Simulation summary

According to GGA-PBE, platinum silicide (#194) (remark: doubtful: it includes the strain energy of another functional's geometry) has an energy relative to the Pnma structure of 92.45 meV/atom.

At the GFN1-xTB (tight binding) level, fluorite titanium dioxide shows an energy relative to the Pnma structure of 242.2 meV/atom.

According to optB88-vdW, barium chloride (#164) (remark: doubtful: it includes the strain energy of another functional's geometry) has an energy relative to the Pnma structure of 168.7 meV/atom.

At the LAK level, nickel monosilicide (#59) (remark: doubtful: it includes the strain energy of another functional's geometry) shows an energy relative to the Pnma structure of 23.29 meV/atom.

According to GGA-PBE, germanium difluoride (#225) (remark: doubtful: it includes the strain energy of another functional's geometry) has an energy relative to the Pnma structure of 119.7 meV/atom.